Computed values

compound & symmetry & case & method & result \\
\hline
LaYTa$_2$O$_8$ & #3 & +0.5% uniaxial deformation along [010] & GGA-PBE & volume 13.4 Å³ per atom \\
Ga$_2$PBr & #160 & - & DFT-LDA & elastic constant C13 11.19 GPa; elastic constant C33 35.99 GPa; elastic constant C44 5.62 GPa; Poisson's ratio (Hill average) 0.298 \\